RPBE ΔSCF on r2SCAN+rVV10 geometries run on bare Mo(110), Co atom (bonded to 5 C, and to Mo of the surface) of intact adsorbed dicobalt hexacarbonyl tert-butylacetylene, coverage 0.65 per nm² (remark: not checked against measurements; partly dissociated, with a bond stretched by over 18%; less sure for a transition metal in a compound) finished: core-level Co 2p3/2 binding-energy shift (relative to Co bonded to 5 C and Co in gaseous CCTBA, after adding the adsorbate-free surface's work function) = -3.01 eV
HSE06 ΔSCF on r2SCAN+rVV10 geometries run on pristine β-Si3N4(0001), Co atom (bonded to 7 C, and to Si of the surface) of intact adsorbed CoCp(CO)2, coverage 0.67 × 10¹⁴ cm⁻² (remark: not checked against measurements; the surface is metastable, as it has a lower form; less sure for a transition metal in a compound) finished: Co 2p3/2 chemical shift referenced to Co bonded to 7 C in gaseous cyclopentadienylcobalt dicarbonyl = -0.30 eV
r2SCAN ΔSCF on r2SCAN+rVV10 geometries run on bare Ir(111), Co atom (bonded to 6 C, and to 3 Ir of the surface) of intact adsorbed CoCp2, coverage 0.98 per nm² (remark: not checked against measurements; partly dissociated, with a bond stretched by over 18%; may be in another magnetic state; less sure for a transition metal in a compound) finished: core-level Co 2p3/2 binding-energy shift (relative to Co bonded to 7 C in gaseous CoCp(CO)2, after adding the adsorbate-free surface's work function) = -2.65 eV, initial-state part of the Co 2p3/2 shift (relative to Co bonded to 7 C in gaseous CoCp(CO)2, after adding the adsorbate-free surface's work function) = 0.64 eV, final-state (screening) part of the Co 2p3/2 shift (relative to Co bonded to 7 C in gaseous CoCp(CO)2, after adding the adsorbate-free surface's work function) = -3.29 eV
r2SCAN ΔSCF on r2SCAN+rVV10 geometries run on bare (0001)-oriented cobalt surface, surface Co atom (bonded to 9 Co, and to Cl and W of the adsorbate; 0.2 Å above the adsorbate-free surface's top heavy atom; one of 3 alike) beside intact adsorbed WCl5, coverage 1.19 × 10¹⁴ cm⁻² (remark: its lab check passed, but had no case like this; about the mean of a spin-split line) finished: Co 2p3/2 CLS relative to the substrate component = -0.14 eV, Co 2p3/2 initial-state shift vs. the substrate line = -0.13 eV, Co 2p3/2 core-level shift from the substrate line (final-state part only) = -0.01 eV